## In4AlP2Sb3 [Cm], (010) surface, 4.4 Å film
EV93 results
electron affinity: 3.15 eV

## α-SnO [P4/nmm], sheet, 2 layers
DFT-LDA results
electron affinity: 3.95 eV
experiment: SnO (P4/nmm): electron affinity 3.8 eV (printed film about 4 nm thick, UPS)

## cesium platinum oxide Cs$_4$PtO$_4$ [No. 12], (010) facet, 6.6-Å-thick slab
GGA-PBEsol results
electron affinity: 1.62 eV

## sodium silver chloride NaAg$_2$Cl$_3$ [No. 139], (110) facet, 11.0-Å-thick slab
r²SCAN results
electron affinity: 3.43 eV

## In3Al2P4As [C2], (100) surface, 4.5 Å film
mTASK results
electron affinity: 3.81 eV

## CsRbCaCl4 [I4mm], (100) surface, 13.3 Å film
r²SCAN results
electron affinity: 0.95 eV

## CsBeBr3 [Cmc21], (010) surface, 21.4 Å film
r²SCAN results
remark: doubtful: the cells may differ in a second way, such as a distortion that only some of them made, so their differences needn't come from the stated change
electron affinity: 1.39 eV

## Al$_3$As$_2$P [No. 186], (10$\bar{1}$0) facet, 6.9-Å-thick slab
GGA-PBEsol results
electron affinity: 3.94 eV

## potassium zinc phosphide KZnP [No. 194], (11$\bar{2}$0) facet, 10.1-Å-thick slab
DFT-LDA results
electron affinity: 2.94 eV

## Hg$_2$SiTe$_4$ [No. 121], (101) facet, 11.1-Å-thick slab
TM results
electron affinity: 3.95 eV

## MgPb4S2Se3 [R3m], (11-20) surface, 4.2 Å film
TASK results
remark: doubtful: the cells may differ in a second way, such as a distortion that only some of them made, so their differences needn't come from the stated change
electron affinity: 2.00 eV

## Br$_2$FY, 2D sheet
AM05 results
electron affinity: 3.47 eV

## Mg2Pb2Se3Te [P1], (010) surface, 4.2 Å film
MS1 results
electron affinity: 2.97 eV

## Cd$_5$Se$_4$Te [No. 82], (100) facet, 9.7-Å-thick slab
r2SCAN+D3(BJ) results
electron affinity: 4.36 eV

## zirconium tin selenide ZrSnSe$_4$ [No. 36], 2D sheet, number of layers: 3
DFT-LDA results
electron affinity: 4.58 eV

## IrSbTe [No. 198], (001) facet, 12.8-Å-thick slab
SCAN results
electron affinity: 4.56 eV